| Formula | Space group | Case | Functional | Single-atom (Einstein) wavenumber (stiffest axis, with all other atoms held) [cm-1] | Single-atom (Einstein) wavenumber (middle axis, with all other atoms held) [cm-1] | Single-atom (Einstein) wavenumber (softest axis, with all other atoms held) [cm-1] |
|---|---|---|---|---|---|---|
| HfO₄Zr | Pc | C_{O}–Mg_{Hf}, polar orthorhombic phase, Hf and Zr in alternate (001) planes, charge -2, at a 3-fold site of O, C1 symmetry, atom: the defect's C, with 1 O, 2 Zr, 1 Hf and 1 Mg as neighbours | r²SCAN | 729 | 633 | 504 |
| 4H-CSi | - | Ti_{Si}–Nᵢ, 4H polytype, charge 0, Cs symmetry, atom: the defect's N, with 1 C, 1 Si and 1 Ti as neighbours | r²SCAN | 1144 | 655 | 340 |